Crystal & Case & Functional & Remark & Defect-induced initial-state O 1s binding-energy shift for one atom 3.0 Å from the defect center (lower-valued of 2 site types at that distance) [eV] & Defect-induced ΔE$_B$(O 1s) (initial state, one atom 3.0 Å from the defect center, higher of 2 distinct values there) [eV] & Initial-state Si 2p XPS shift produced by the defect at a single atomic site 3.0 Å from its center [eV] & Initial-state O 1s XPS shift produced by the defect at a single atomic site 3.3 Å from its center [eV] \\
\hline
monoclinic HfO$_2$(001) film on an amorphous SiO$_2$ substrate & interstitial H (charge -1; 0.5 Å into the amorphous SiO2 from the interface; nearest its centre are H at 0.0 Å, Si at 1.5 Å and Hf at 2.1 Å) in a stack & PBEsol on HSE06 geometries & atoms' shifts narrowly missed their lab check; one small model of the interface & -0.51 & -0.32 & -0.28 & -0.43 \\